Simulation summary

r2SCAN+rVV10+SOC predicts that Cu<sub>10</sub>Sn<sub>3</sub> (space group No. 176) has a density of states within about 0.4 eV of the Fermi energy of 0.212 states/eV per atom. MEAM (force field) predicts that a Fe<sub>3</sub>MnNi(100) slab (space group No. 107) (slab thickness = 9.7 Å) has a surface energy per unit area of 2.20 J/m². optB88-vdW predicts that an AuCl<sub>6</sub>Cs<sub>2</sub>Cu(100) slab (space group No. 139) (slab thickness = 3.6 Å) has an electron affinity χ of 5.13 eV. GLLB-SC gives As<sub>3</sub>Mg<sub>4</sub>P<sub>5</sub> (space group No. 1) (remark: doubtful) a hole effective mass (harmonic mean over directions) of 1.018 m₀. DFT (PBEsol) gives a N<sub>4</sub>NbTaTi<sub>2</sub>(100) slab (space group No. 139) (slab thickness = 6.5 Å) a density of states within about 0.2 eV of the Fermi energy of 0.541 states/eV per atom. r2SCAN meta-GGA predicts that a substitutional Ba impurity at the Ca site in cubic antiperovskite Ca<sub>3</sub>OSn (1-in-21 replacement) has a calculated energy gap between occupied and unoccupied states of 0.020 eV. r2SCAN+rVV10 predicts that an Al<sub>4</sub>Ni<sub>3</sub>Rh(110) slab (space group No. 123) (slab thickness = 8.2 Å) has a surface energy per unit area of 2.04 J/m². PET-OMat-S (machine-learned potential) predicts that CoCu<sub>3</sub>NiRu<sub>2</sub> (space group No. 44) has a ΔE<sub>f</sub> of 0.22 eV/atom.